First-principles data

Formula; Symmetry; Theory; Result
R-3m Sb(01-15)/P42/mnm GeO2(100), coincidence cell 2; -; r²SCAN+rVV10; "shortest nearest-neighbour distance across the interface 2.79 Å; interface dipole barrier -1.47 eV"
MgMoN2; P63/mmc; hybrid DFT (HSE06); calculated band-gap energy 1.25 eV